Calculated properties

Q: What does r2SCAN meta-GGA give for As on Ga's site near the interface of HfO2 on GaAs(110) (4.9 Å into the GaAs from interface 2, the lower (110) face of GaAs against HfO2, at a site bonded to 4 As) (remark: one site in one model; a metastable level in HSE06; the same calculation in HSE06 missed its lab check)?
A: The Et − Ev (-1/-2), GaAs is 0.72 eV.

Task: estimate the HISS result for a near-interface oxygen vacancy in the Al2O3/Ga-terminated GaAs(001) stack (0.1 Å into the amorphous Al2O3 from interface 1, the upper cation-terminated (001) face of GaAs against Al2O3) (remark: one site in one model; one charge is only metastable; includes a wider rearrangement of the stack; a lower structure may be missing; the same calculation in HSE06 missed its lab check).
Answer: Et − Ev (+2/+1), GaAs 1.70 eV